DFT results

crystal; symmetry; system; method; result
KSc2F7; Cmmm; -; PET-MAD-S 1.6 (machine-learned potential); volume per atom 14.0 Å³/atom
vanadium(IV) selenide (VSe2); R3m, rhombohedral; at 4 GPa; MGGAC; "DOS near EF (about ±0.2 eV) 0.202 states/eV per atom; average electron speed at the Fermi level 1.620 10⁵ m/s; spin polarization around the Fermi energy -41.05 %; largest local magnetic moment (spin contribution) 1.114 Bohr magnetons"
WSi3C4; Amm2; -1.5% biaxial strain in the (001) plane; MGGAC; DOS near EF (about ±0.2 eV) 0.217 states/eV per atom
CuMgSi; P4/nmm, tetragonal; -; PET-OMAD-S (machine-learned potential); volume per atom 15.5 Å³/atom
Al2Ta; Cmcm, orthorhombic; -; DFT-r2SCAN; "density 8.043 g/cm3; mean nearest-neighbour (NN) spacing 2.715 Å; a 3.904 Å; lattice constant b 13.19 Å; unit-cell edge length c 3.766 Å; average Ta-site bond length (12 nearest neighbors) 2.843 Å"
AgSiY; P-6m2, hexagonal; -; DFT-PBEsol; "direction-averaged ρλ 13.57 10⁻¹⁶ Ω m²; bulk resistivity × MFP, basal plane 19.74 10⁻¹⁶ Ω m²; c-axis resistivity–mean free path product 8.348 10⁻¹⁶ Ω m²; isotropic Poisson ratio (VRH) 0.258; longitudinal wave speed cL in a polycrystal 5.104 km/s; shear sound speed (polycrystalline) 2.915 km/s"
HfSnTi; I4mm, tetragonal; -; DFT-HSE06; volume per atom 19.9 Å³/atom
Cs2S4SnTh; P2/m, monoclinic; -; DFT-r2SCAN; E_form -1.58 eV per atom